Y2Pt3PdGe4 in C222 by r2SCAN meta-GGA → lattice parameter a 6.042 Å, cell parameter along the b axis 6.044 Å, lattice parameter c 10.08 Å
NbCrMo4 in P2/m by GGA-PBEsol → computed bandgap energy 0.0 eV
Ti4SiN2 in Cmcm, O_N, 1 of 12 replaced by HSE06 hybrid DFT → substitutional energy -1.3 eV
ScNbRuRh(110) surface in F-43m, 6.7-Å-thick slab by HSE06 hybrid DFT → workfunction 4.3 eV
L12 VRh3, W_V, 1 of 8 replaced by N12 (remark: doubtful: it includes the strain energy of another functional's geometry) → substitutional energy 0.4 eV
Ti2IrGe2 in P4/mnc by GGA-PBEsol → D(E) averaged from about 0.4 eV below to about 0.4 eV above E_F 0.651 states/eV per atom
YNiZn11 in P-1 by HSE06 hybrid DFT → D(E) averaged from about 0.4 eV below to about 0.4 eV above E_F 0.296 states/eV per atom
BaBi4O6Cl2 in I4/mmm, neutral Bi vacancy (site 1 of 2), 26-atom cell, from the pure elements by HSE06+D3(BJ) (remark: doubtful: it includes the strain energy of another functional's geometry) → formation enthalpy 6.8 eV
Zr4ZnCdO in P-1 by HSE06 hybrid DFT → average volume per atom 19 A^3/atom
Ti5Sb(010) surface in Cmmm, 19.5-Å-thick slab by r2SCAN+SOC → workfunction 4.4 eV
Fe4Pt5Pd in P4/mmm by PET-OMat-S (machine-learned potential) → bulk modulus B_0 186 GPa
PtSSe, Br substituting for Se in a sheet, 1 in 12 by r2SCAN+SOC (remark: doubtful) → workfunction 5.1 eV
Zr5Fe4Rh(101) surface in P4/mmm, 6.2-Å-thick slab by HSE06 hybrid DFT → computed bandgap energy 0.0 eV
Ba2P in Cmce, Sr_Ba, 1 of 16 replaced by HSE06 hybrid DFT (remark: doubtful: the cells may differ in a second way, such as a distortion that only some of them made, so their differences needn't come from the stated change) → D(E) averaged from about 0.4 eV below to about 0.4 eV above E_F 0.427 states/eV per atom
ordered Cs1.5K0.5AuP in Pm, neutral F_i, 32-atom cell, μ_i = μ_i(pure element) by r2SCAN+D4 → formation enthalpy -4.2 eV
ordered Mg0.5Cd0.5S0.75Te0.25(11-20) surface in P3m1, 10.5-Å-thick slab by vdW-DF2 → IP 5.5 eV
ordered GeS1.5Se0.5 in Cm, P_S (site 2 of 3), 8.33% P doping by DFT-LDA → net spin magnetisation per cell 1 Bohr magnetons, maximum spin magnetic moment on a single atom 0.735 Bohr magnetons
Y2RuCo, thin (110)-oriented layer, approx. thickness 7 Å, Fe instead of the outermost Co by GGA-PBEsol → workfunction 3.8 eV
La2CoZnBi in P4/mmm by optB88-vdW → D(E) averaged from about 0.4 eV below to about 0.4 eV above E_F 0.439 states/eV per atom
Ti2STe3 in Pm, sheet, 2 layers by DFT-LDA (remark: doubtful) → workfunction 5.2 eV
ordered ZnSe0.5S0.25Te0.25 in I-42m by GGA-PBEsol → single-crystal elastic constant C33 88.29 GPa, single-crystal elastic constant C44 40.08 GPa, highest Γ-point phonon frequency of the simulation cell 298.8 cm^-1, Zn4Se3Te–Zn4S3Te mixing energy (I-42m endmembers as reference) -2.516 meV/atom, Poisson's ratio (Hill) 0.305, polycrystalline longitudinal sound velocity 4.415 km/s
IrIn6 in P4/mmm, Cd_In (site 1 of 3), 1 of 24 replaced by PET-MAD-S 1.6 (machine-learned potential) → substitutional energy 0.0 eV
MgLaNi2Ga2 in P-3m1, (11-20) surface, 4.2 Å film by GGA-PBEsol → D(E) averaged from about 0.2 eV below to about 0.2 eV above E_F 0.706 states/eV per atom
BaPd3Ga2 in P6/mmm, neutral Ba vacancy, 36-atom cell by HISS → D(E) averaged from about 0.4 eV below to about 0.4 eV above E_F 0.236 states/eV per atom